1. intermetallic Mg5Pd4Al (P4/mmm): r²SCAN (remark: metallic, and in good metals electrons carry most of the heat) bulk over shear modulus 2.83, longitudinal sound speed 4.76 km/s, transverse sound speed 2.33 km/s, mean sound speed 2.62 km/s, Debye temperature 308 K, minimum lattice thermal conductivity 0.82 W/(m K)
2. intermetallic Ca8Mg2Cu (C2/m): r²SCAN (remark: metallic, and in good metals electrons carry most of the heat) bulk over shear modulus 2.41, longitudinal sound speed 4.27 km/s, transverse sound speed 2.21 km/s, mean sound speed 2.47 km/s, Debye temperature 225 K, minimum lattice thermal conductivity 0.45 W/(m K)
3. V4P3 (vanadium phosphide) (Cmcm): r²SCAN (remark: metallic, and in good metals electrons carry most of the heat) bulk over shear modulus 1.49, longitudinal sound speed 7.62 km/s, transverse sound speed 4.53 km/s, mean sound speed 5.02 km/s, Debye temperature 632 K, minimum lattice thermal conductivity 1.7 W/(m K)
4. SrLaIr4Ge4 (strontium lanthanum iridium germanide) (P4/mmm): r²SCAN (remark: metallic, and in good metals electrons carry most of the heat) bulk over shear modulus 1.54, longitudinal sound speed 4.49 km/s, transverse sound speed 2.65 km/s, mean sound speed 2.94 km/s, Debye temperature 329 K, minimum lattice thermal conductivity 0.77 W/(m K)
5. MgRu2P (magnesium ruthenium phosphide) (Cmcm): r²SCAN (remark: metallic, and in good metals electrons carry most of the heat) bulk over shear modulus 1.79, longitudinal sound speed 6.12 km/s, transverse sound speed 3.46 km/s, mean sound speed 3.85 km/s, Debye temperature 472 K, minimum lattice thermal conductivity 1.2 W/(m K)
6. BaPd4CuSb2 (barium palladium copper antimonide) (R-3m): r²SCAN (remark: metallic, and in good metals electrons carry most of the heat) bulk over shear modulus 3.14, longitudinal sound speed 3.66 km/s, transverse sound speed 1.73 km/s, mean sound speed 1.95 km/s, Debye temperature 211 K, minimum lattice thermal conductivity 0.53 W/(m K)
7. HfZr2Sb3 (hafnium zirconium antimonide) (Cmcm): r²SCAN (remark: metallic, and in good metals electrons carry most of the heat) bulk over shear modulus 1.64, longitudinal sound speed 4.58 km/s, transverse sound speed 2.66 km/s, mean sound speed 2.95 km/s, Debye temperature 306 K, minimum lattice thermal conductivity 0.67 W/(m K)
8. Fe2Ni2Pd3 (C2/m): r²SCAN (remark: metallic, and in good metals electrons carry most of the heat) bulk over shear modulus 2.87, longitudinal sound speed 5.20 km/s, transverse sound speed 2.54 km/s, mean sound speed 2.85 km/s, Debye temperature 360 K, minimum lattice thermal conductivity 1.0 W/(m K)
9. HfZnGe (I4/mmm): r²SCAN (remark: metallic, and in good metals electrons carry most of the heat) bulk over shear modulus 2.05, longitudinal sound speed 4.43 km/s, transverse sound speed 2.41 km/s, mean sound speed 2.68 km/s, Debye temperature 311 K, minimum lattice thermal conductivity 0.78 W/(m K)
10. Bi2O10SeTe2 (C2/c): r²SCAN bulk over shear modulus 1.69, longitudinal sound speed 3.16 km/s, transverse sound speed 1.82 km/s, mean sound speed 2.02 km/s, Debye temperature 241 K, minimum lattice thermal conductivity 0.61 W/(m K)
11. Mo2CrB2 (molybdenum chromium boride) (P4/mbm): r²SCAN (remark: metallic, and in good metals electrons carry most of the heat) bulk over shear modulus 1.46, longitudinal sound speed 8.17 km/s, transverse sound speed 4.89 km/s, mean sound speed 5.41 km/s, Debye temperature 734 K, minimum lattice thermal conductivity 2.1 W/(m K)
12. Nb6O (niobium oxide) (C2/m): r²SCAN (remark: metallic, and in good metals electrons carry most of the heat) bulk over shear modulus 3.06, longitudinal sound speed 5.86 km/s, transverse sound speed 2.80 km/s, mean sound speed 3.15 km/s, Debye temperature 368 K, minimum lattice thermal conductivity 0.99 W/(m K)
13. MgIr4Zn2Ge (magnesium iridium zinc germanide) (P4/mmm): r²SCAN (remark: metallic, and in good metals electrons carry most of the heat) bulk over shear modulus 2.07, longitudinal sound speed 4.89 km/s, transverse sound speed 2.65 km/s, mean sound speed 2.96 km/s, Debye temperature 367 K, minimum lattice thermal conductivity 0.98 W/(m K)
14. SrGa2(SeO3)4 (P-1): r²SCAN bulk over shear modulus 1.82, longitudinal sound speed 4.78 km/s, transverse sound speed 2.69 km/s, mean sound speed 3.00 km/s, Debye temperature 372 K, minimum lattice thermal conductivity 0.98 W/(m K)
15. intermetallic Sc4AgGaAl2 (R-3m): r²SCAN (remark: metallic, and in good metals electrons carry most of the heat) bulk over shear modulus 2.21, longitudinal sound speed 5.51 km/s, transverse sound speed 2.92 km/s, mean sound speed 3.27 km/s, Debye temperature 362 K, minimum lattice thermal conductivity 0.87 W/(m K)
16. intermetallic Ba2NiIrZn6 (R-3m): r²SCAN (remark: metallic, and in good metals electrons carry most of the heat) bulk over shear modulus 2.32, longitudinal sound speed 3.73 km/s, transverse sound speed 1.95 km/s, mean sound speed 2.18 km/s, Debye temperature 234 K, minimum lattice thermal conductivity 0.55 W/(m K)
17. CsMoO8S2 (P-3): r2SCAN+U bulk over shear modulus 1.45, longitudinal sound speed 3.78 km/s, transverse sound speed 2.27 km/s, mean sound speed 2.51 km/s, Debye temperature 297 K, minimum lattice thermal conductivity 0.73 W/(m K)
18. Al2CuMnPt2Ti2 (P-4m2): r²SCAN (remark: metallic, and in good metals electrons carry most of the heat) bulk over shear modulus 3.23, longitudinal sound speed 4.89 km/s, transverse sound speed 2.29 km/s, mean sound speed 2.58 km/s, Debye temperature 315 K, minimum lattice thermal conductivity 0.89 W/(m K)
19. Ag2AsSe5 (P1): r2SCAN+rVV10 (remark: metallic, and in good metals electrons carry most of the heat) bulk over shear modulus 3.20, longitudinal sound speed 2.47 km/s, transverse sound speed 1.16 km/s, mean sound speed 1.31 km/s, Debye temperature 129 K, minimum lattice thermal conductivity 0.29 W/(m K)
20. CoBe (Pm-3m): r²SCAN (remark: metallic, and in good metals electrons carry most of the heat) bulk over shear modulus 1.75, longitudinal sound speed 7.44 km/s, transverse sound speed 4.24 km/s, mean sound speed 4.71 km/s, Debye temperature 686 K, minimum lattice thermal conductivity 2.1 W/(m K)
21. Ca3Pt4Si4 (calcium platinum silicide) (Immm): r²SCAN (remark: metallic, and in good metals electrons carry most of the heat) bulk over shear modulus 3.05, longitudinal sound speed 4.46 km/s, transverse sound speed 2.13 km/s, mean sound speed 2.40 km/s, Debye temperature 266 K, minimum lattice thermal conductivity 0.68 W/(m K)
22. C20H12CuN2O4 (C2/c): r2SCAN+rVV10 bulk over shear modulus 3.99, longitudinal sound speed 4.52 km/s, transverse sound speed 1.96 km/s, mean sound speed 2.21 km/s, Debye temperature 296 K, minimum lattice thermal conductivity 0.95 W/(m K)
23. AgBSe2 (C2/m): r2SCAN+rVV10 bulk over shear modulus 2.30, longitudinal sound speed 2.46 km/s, transverse sound speed 1.29 km/s, mean sound speed 1.44 km/s, Debye temperature 149 K, minimum lattice thermal conductivity 0.34 W/(m K)
24. MgPt2Si (magnesium platinum silicide) (Cmcm): r²SCAN (remark: metallic, and in good metals electrons carry most of the heat) bulk over shear modulus 2.64, longitudinal sound speed 4.45 km/s, transverse sound speed 2.23 km/s, mean sound speed 2.51 km/s, Debye temperature 300 K, minimum lattice thermal conductivity 0.80 W/(m K)
25. Ba4Rh3NbO12 (barium rhodium niobium oxide) (R-3m): r²SCAN bulk over shear modulus 2.27, longitudinal sound speed 5.63 km/s, transverse sound speed 2.97 km/s, mean sound speed 3.32 km/s, Debye temperature 413 K, minimum lattice thermal conductivity 1.1 W/(m K)
26. Be3(AsO4)2·2H2O (C2/c): r²SCAN bulk over shear modulus 1.39, longitudinal sound speed 5.50 km/s, transverse sound speed 3.33 km/s, mean sound speed 3.68 km/s, Debye temperature 511 K, minimum lattice thermal conductivity 1.5 W/(m K)
27. NiGa2S4 (nickel gallium sulfide) (C2): r²SCAN bulk over shear modulus 1.84, longitudinal sound speed 4.85 km/s, transverse sound speed 2.72 km/s, mean sound speed 3.03 km/s, Debye temperature 329 K, minimum lattice thermal conductivity 0.76 W/(m K)
28. BaGa2Se6Si (P1): r2SCAN+rVV10 bulk over shear modulus 1.99, longitudinal sound speed 3.42 km/s, transverse sound speed 1.87 km/s, mean sound speed 2.09 km/s, Debye temperature 209 K, minimum lattice thermal conductivity 0.45 W/(m K)
29. MgNi5 (Cmmm): r²SCAN (remark: metallic, and in good metals electrons carry most of the heat) bulk over shear modulus 1.99, longitudinal sound speed 5.94 km/s, transverse sound speed 3.26 km/s, mean sound speed 3.63 km/s, Debye temperature 481 K, minimum lattice thermal conductivity 1.4 W/(m K)
30. N7NaP4 (C2/c): r²SCAN bulk over shear modulus 1.38, longitudinal sound speed 8.59 km/s, transverse sound speed 5.22 km/s, mean sound speed 5.76 km/s, Debye temperature 772 K, minimum lattice thermal conductivity 2.1 W/(m K)
31. CuMoC2O4NH5 (P-1): r²SCAN bulk over shear modulus 2.26, longitudinal sound speed 4.13 km/s, transverse sound speed 2.18 km/s, mean sound speed 2.44 km/s, Debye temperature 327 K, minimum lattice thermal conductivity 0.96 W/(m K)
32. VCrMnGe (vanadium chromium manganese germanide) (F-43m): r²SCAN (remark: metallic, and in good metals electrons carry most of the heat) bulk over shear modulus 2.01, longitudinal sound speed 6.39 km/s, transverse sound speed 3.50 km/s, mean sound speed 3.90 km/s, Debye temperature 502 K, minimum lattice thermal conductivity 1.4 W/(m K)